First-principles data

DFT (PBEsol) gives Sn4PbAs2 (P1, #1) an enthalpy of formation of 0.01 eV atom⁻¹.
rVV10 gives Cr2Ga2Se5 (P-3m1, #164) an enthalpy of formation of -0.40 eV atom⁻¹.
hybrid DFT (HSE06) predicts that Ti3NbN (Pm-3m, #221) (remark: doubtful: it includes the strain energy of another functional's geometry) has an enthalpy of formation of -0.82 eV atom⁻¹.
DFT (PBEsol) predicts that Fe3MnNi12 (P4/mmm, #123) has an enthalpy of formation of -0.09 eV atom⁻¹.
MACE-MPA-0 (machine-learned potential) predicts that Hf3CoNi2Si3 (P3m1, #156) has an enthalpy of formation of -0.31 eV atom⁻¹.
DFT (r2SCAN) gives TaCo5Al4 (P4/mmm, #123) an enthalpy of formation of -0.47 eV atom⁻¹.
MACE-MPA-0 (machine-learned potential) predicts that Ta3Ti3In2 (I4mm, #107) has an enthalpy of formation of -0.11 eV atom⁻¹.
hybrid DFT (HSE06) predicts that SrCo4P3 (P4/mmm, #123) (remark: doubtful: it includes the strain energy of another functional's geometry) has an enthalpy of formation of -0.49 eV atom⁻¹.